formula; theory; closest atomic contact across the interface [Å]; interface dipole barrier [eV]
P63/mmc Zr(0001) on P212121 As2O5(101); r²SCAN+rVV10; 2.00; -1.49
MgNb2O6 (010) covered by MgCu2 (110); r²SCAN+rVV10; 1.89; -0.09